DFT results

B on Si's site next to interstitial H in β-Si3N4 (P63/m) (net spin 1 μB at charge -1 and 0 μB at charge -2, in a metastable form at charge -2) was studied in HISS (remark: one charge is never the lowest (negative U); it has rearranged away from the named sites; the pair isn't bound at some charges; such values missed their lab check), where its vertical PL energy, conduction band electron captured by the defect at q = -1 equals 1.05 eV, its optical ionization energy (vertical) for electron detrapping from charge -2 equals 5.19 eV, its vertical optical emission energy, defect to valence band, charge -2 before capture equals 1.43 eV and its vertical photoionization energy for hole emission from charge state -1 equals 5.57 eV.
A Cr substitutional on Hf (Cr_Hf) in monoclinic HfO2 (total spin moment of 2 μB in the 0 charge state and 3 μB in the -1 charge state) was studied in HISS (remark: such values missed their lab check), where its vertical PL energy, conduction band electron captured by the defect at q = 0 equals 3.60 eV and its optical ionization energy (vertical) for electron detrapping from charge -1 equals 6.10 eV.
Within HSE06, a N substitutional on Si (N_Si) in zinc-blende SiGe (chemically ordered alloy, total spin moment of 1 μ_B in the 0 charge state and 0 μ_B in the -1 charge state, with the -1 state in a metastable geometry) (remark: the same atoms are lower as another defect; such energies were too low in their lab check) is found to have a vertical PL energy, conduction band electron captured by the defect at q = 0 of 0.18 eV, an optical ionization energy (vertical) for electron detrapping from charge -1 of 0.25 eV, a vertical optical emission energy, defect to valence band, charge -1 before capture of 0.84 eV and a vertical photoionization energy for hole emission from charge state 0 of 0.91 eV.
Within HSE06, the Ag interstitial (Ag_i) in alpha-quartz SiO2 (No. 154) (total spin moment of 1 μB in the +2 charge state and 0 μB in the +1 charge state) (remark: such energies were too low in their lab check) is found to have a vertical PL energy, conduction band electron captured by the defect at q = +2 of 6.47 eV and a vertical photoionization energy for hole emission from charge state +2 of 1.35 eV.
Within r2SCAN, Co on Zr's site in monoclinic ZrO2 (P21/c) (net spin 5 μB at charge +2 and 4 μB at charge +1) (remark: the same atoms are lower as another defect; the spin is unsure; one charge would lose its carrier to a band; such energies were too low in their lab check) is found to have a vertical PL energy, conduction band electron captured by the defect at q = +2 of 3.48 eV.
An Ag substitutional on Ga (Ag_Ga) in monoclinic Ga2O3 (Ga site type: 6 × O at mean 2.00 Å, spin polarization 1 μB at q = +1 and 2 μB at q = 0) was studied in r2SCAN (remark: such energies were too low in their lab check), where its vertical PL energy, conduction band electron captured by the defect at q = +1 equals 1.66 eV.
Within HISS, a N–Sb defect pair (N_i–Sb_Si) in Si (total spin moment of 1 μB in the +1 charge state and 0 μB in the 0 charge state) (remark: such values missed their lab check) is found to have a vertical PL energy, conduction band electron captured by the defect at q = +1 of 0.24 eV, an optical ionization energy (vertical) for electron detrapping from charge 0 of 1.30 eV, a vertical optical emission energy, defect to valence band, charge 0 before capture of 0.13 eV and a vertical photoionization energy for hole emission from charge state +1 of 1.19 eV.
A vanadium substitutional on Si in 4H-SiC (at a cubic (k) Si lattice site, total spin moment 0 μB in the +1 charge state and 1 μB in the 0 charge state) was studied in DD-r2SCAN (remark: such values missed their lab check), where its vertical PL energy, conduction band electron captured by the defect at q = +1 equals 1.94 eV, its optical ionization energy (vertical) for electron detrapping from charge 0 equals 2.66 eV, its vertical optical emission energy, defect to valence band, charge 0 before capture equals 0.84 eV and its vertical photoionization energy for hole emission from charge state +1 equals 1.56 eV.
A Co substitutional on Ga (Co_Ga) in Ga1 In1 O4 Zn1 (No. 10) (cation-ordered cell, M = 3 μB at charge +1, M = 4 μB at charge 0) was studied in HSE06 (remark: the spin is unsure; such energies were too low in their lab check), where its vertical PL energy, conduction band electron captured by the defect at q = +1 equals 1.56 eV and its vertical photoionization energy for hole emission from charge state +1 equals 1.46 eV.
A Zr vacancy (V_Zr) in Hf1 O4 Zr1 (No. 7) (total spin moment of 1 μB in the -1 charge state and 0 μB in the -2 charge state) was studied in DD-r2SCAN (remark: such values missed their lab check), where its vertical PL energy, conduction band electron captured by the defect at q = -1 equals 2.50 eV and its optical ionization energy (vertical) for electron detrapping from charge -2 equals 5.67 eV.
The Ru interstitial (Ru_i) in alpha-Al2O3 (total spin moment of 0 μB in the +2 charge state and 1 μB in the +1 charge state) was studied in HSE06 (remark: such energies were too low in their lab check), where its vertical PL energy, conduction band electron captured by the defect at q = +2 equals 0.98 eV, its optical ionization energy (vertical) for electron detrapping from charge +1 equals 4.46 eV, its vertical optical emission energy, defect to valence band, charge +1 before capture equals 3.65 eV and its vertical photoionization energy for hole emission from charge state +2 equals 7.13 eV.
Within DD-r2SCAN, an Ag substitutional on Ga (Ag_Ga) in Ga1 N1 (total magnetization (μB): 1 for q = -1, 0 for q = -2, metastable minimum for q = -1) (remark: such values missed their lab check) is found to have a vertical PL energy, conduction band electron captured by the defect at q = -1 of 1.13 eV, an optical ionization energy (vertical) for electron detrapping from charge -2 of 2.06 eV, a vertical optical emission energy, defect to valence band, charge -2 before capture of 1.64 eV and a vertical photoionization energy for hole emission from charge state -1 of 2.56 eV.
An Ag substitutional on Zn (Ag_Zn) in O1 Zn1 (total spin moment of 2 μB in the +1 charge state and 1 μB in the 0 charge state) was studied in DD-r2SCAN (remark: such values missed their lab check), where its vertical PL energy, conduction band electron captured by the defect at q = +1 equals 2.05 eV, its optical ionization energy (vertical) for electron detrapping from charge 0 equals 3.25 eV, its vertical optical emission energy, defect to valence band, charge 0 before capture equals 0.10 eV and its vertical photoionization energy for hole emission from charge state +1 equals 1.30 eV.
A Sn substitutional on Zn (Sn_Zn) in zinc-blende ZnS (total spin moment of 0 μB in the +2 charge state and 1 μB in the +1 charge state) was studied in HISS (remark: such values missed their lab check), where its vertical PL energy, conduction band electron captured by the defect at q = +2 equals 1.06 eV, its optical ionization energy (vertical) for electron detrapping from charge +1 equals 2.69 eV, its vertical optical emission energy, defect to valence band, charge +1 before capture equals 1.24 eV and its vertical photoionization energy for hole emission from charge state +2 equals 2.86 eV.
A H–vacancy defect pair (H_i–V_Ge) in Ge (total spin moment of 0 μB in the -1 charge state and 1 μB in the -2 charge state) was studied in HSE06 (remark: the spin is unsure; such energies were too low in their lab check), where its vertical PL energy, conduction band electron captured by the defect at q = -1 equals 0.31 eV, its optical ionization energy (vertical) for electron detrapping from charge -2 equals 0.44 eV, its vertical optical emission energy, defect to valence band, charge -2 before capture equals 0.35 eV and its vertical photoionization energy for hole emission from charge state -1 equals 0.48 eV.